In2Ga3P5 (I-4m2), (100) surface, 7.9 Å film | HSE06 hybrid DFT | electron affinity 3.82 eV
FeCoNi6 (Cmcm) | SevenNet-0 (machine-learned potential) | transverse sound velocity vt of the polycrystalline aggregate 2.705 km s⁻¹ | Debye temperature from elastic constants 408.1 K
Hf3CoSi3 (C2/m) | GGA-PBEsol | density of electronic states g(E) within roughly 0.4 eV on either side of the Fermi level 0.505 states/eV per atom
Ca2PbBr6, sheet | HSE06 hybrid DFT | electron affinity 3.21 eV
Y2Ir3Ga (P63/mmc), neutral Y vacancy, 36-atom cell, from the pure elements | SevenNet-0 (machine-learned potential) | E_form 2.44 eV
hcp ruthenium metal (P6_3/mmc) | BEEF-vdW | density of electronic states g(E) within roughly 0.4 eV on either side of the Fermi level 0.875 states/eV per atom
titanium(II) sulfide (P-6m2), Mo_Ti defect, sublattice concentration 1/18 | r2SCAN meta-GGA | substitutional energy 2.42 eV
rhombohedral barium titanium oxide | N12 | Voigt–Reuss–Hill shear modulus 49.28 GPa | polycrystalline Young's modulus (Hill) 128.6 GPa | elastic constant C11 249.5 GPa | elastic constant C12 70.26 GPa | elastic constant C13 31.13 GPa | elastic constant C33 229.6 GPa; vs expt.: BaTiO3 (P4mm): Young's modulus = 110 GPa; BaTiO3 (tetragonal, P4mm): shear modulus = 67 GPa (293 K, polycrystal average from single-crystal data)
In7P2As3Sb2 (Cm), Fe_In defect (site 1 of 7), sublattice concentration 1/21 | r2SCAN meta-GGA (remark: doubtful: the moment doesn't fit the electron count, so bands are partly filled on this k-mesh) | total magnetization of the cell 4.778 Bohr magnetons | largest atomic spin magnetic moment 3.436 Bohr magnetons
Al6PAs5 (C2) | vdW-DF-cx (remark: doubtful: it includes the strain energy of another functional's geometry) | ΔEf -0.51 eV per atom
ScZr3N (Pm-3m), neutral V_Sc defect, simulation box of 35 atoms | HSE06 hybrid DFT | density of electronic states g(E) within roughly 0.4 eV on either side of the Fermi level 0.669 states/eV per atom
RhCu (I4_1/amd), neutral Cu_Rh defect, 32-atom supercell, Cu-rich conditions | rVV10 (remark: doubtful: it includes the strain energy of another functional's geometry) | E_form 0.01 eV
IrAu5 (P-1) | SevenNet-0 (machine-learned potential) | V/N 17.4 Å^3/atom
Ga3AlP2As2 (Fmm2), neutral As_P defect, simulation box of 32 atoms | DD-r2SCANH | calculated maximum gap around the Fermi energy 2.046 eV | calculated gap between the highest occupied and lowest unoccupied levels 2.046 eV
In5As2Sb3 (Imm2), (010) surface, 11.2 Å film | HISS | ionization potential (IP) 5.26 eV
Cd2ZnS3 (P63mc) | GGA-PBEsol | V/N 22.8 Å^3/atom
In3AlP2Sb2 (Fmm2), neutral In-on-Al antisite, 32-atom cell | r2SCAN meta-GGA | average displacement of first-nearest-neighbor atoms away from the defect site 0.140 Å | max. displacement of host atoms 0.148 Å
ScPd5Ag2 (I4/mmm), (100) surface, 9.9 Å film | GGA-PBEsol | E_vac − EF 4.66 eV
NbRhNi2 (Pmmn) | SevenNet-l3i5 (machine-learned potential) | ΔEf -0.37 eV per atom
YHf2Zr3N6 (C2/m) | HISS | calculated electronic band gap 0.00 eV
MgCdZnSe3 (Imm2), Al substituting for Zn, 1 in 5 | r2SCAN+rVV10 (remark: doubtful: it includes the strain energy of another functional's geometry) | substitutional energy 0.97 eV
Bi3AsTe3 (P2_1/m), (010) slab, 4.3 Å thick layer | BLYP | calculated minimum direct band gap 0.466 eV
FePt2Ni (P4/mmm), Cd_Ni defect, sublattice concentration 1/8 | HSE06 hybrid DFT | substitutional energy 0.59 eV
MAX-phase niobium gallium carbide, Ti_Nb defect, sublattice concentration 1/16 | r2SCAN+SOC | density of electronic states g(E) within roughly 0.4 eV on either side of the Fermi level 0.384 states/eV per atom
RuSn4 (Ccce), (110) slab, 10.9 Å thick layer | r2SCAN meta-GGA | calculated electronic band gap 0.00 eV
lead hafnate (R-3), (11-20) slab, 8.5 Å thick layer | r2SCAN meta-GGA | ionization potential (IP) 6.33 eV
stannite Cu2HgSiTe4, Ti_Hg defect, sublattice concentration 1/4 | HSE06 hybrid DFT | calculated gap between the highest occupied and lowest unoccupied levels 0.662 eV | total magnetization of the cell 2 Bohr magnetons | largest atomic spin magnetic moment 1.577 Bohr magnetons
Nb2CrMn (Fm-3m), (110) slab, 6.5 Å thick layer | r2SCAN meta-GGA | magnetic moment per atom 0.73 μB/atom
Sn5Ge5Si2 (Pm), Bi_Ge defect (next to 1 Ge and 3 Sn), sublattice concentration 1/10 | MS-B86bl (remark: doubtful: it includes the strain energy of another functional's geometry) | substitutional energy 0.74 eV
CaOBr, Te substituting for Br in a sheet, 1 in 8 | r2SCAN+rVV10 | total magnetization of the cell 1 Bohr magnetons | largest atomic spin magnetic moment 0.636 Bohr magnetons
ScPd2Zn3 (P6/mmm), In_Zn defect, sublattice concentration 1/18 | r2SCAN meta-GGA | a 5.096 Å | lattice parameter c 4.317 Å | mean distance between the dopant and its 8 nearest neighbours 2.690 Å | relative variation of the volume per atom 1.403 %
Cs2SrZn2Se4 (C2/m), (010) slab, 4.2 Å thick layer | WC (remark: doubtful: it includes the strain energy of another functional's geometry) | surface energy γ 0.41 J/m²